cubic TiN (space group Fm-3m, cubic), I bound to the N vacancy, iodine with 6 Ti and 12 N in its coordination shell / DFT (r2SCAN) (remark: not checked against measurements; the small cell strains the interstitial, raising its energy; the small cell strains the trapped impurity, raising its energy) / vacancy trapping energy of interstitial iodine neglecting zero-point energy (positive when trapping is favorable) 6.52 eV / E$_{bind}$(I_i–vacancy) incl. ZPE (attraction positive) 6.52 eV